{"compound": "Al₂O₃ (amorphous, bare surface)", "system": "surface O atom (bonded to 3 Al; 3.2 Å below the adsorbate-free surface's top heavy atom) beside reacted HF (split into F (on Al) and H (on O)), coverage 0.90 per nm²", "method": "r²SCAN+rVV10", "remark": "one small patch, and a learned potential made the glass; other products may be lower", "length of the shortest oxygen–aluminum bond [angstrom]": 1.80, "maximum O–Al bond length [angstrom]": 1.96}